| formula | method | remark | hopping activation energy along the base of the step [eV] | activation energy for hopping down over the step edge, starting at the upper edge [eV] | interlayer diffusion barrier by the exchange (push-out) mechanism, from the upper step edge [eV] |
|---|---|---|---|---|---|
| a single Mg adatom at an A step (with a square microfacet) of Ti(0001) | RPBE | the same calculation in r2SCAN+rVV10 missed its lab check on barriers | 0.139 | 0.708 | 0.880 |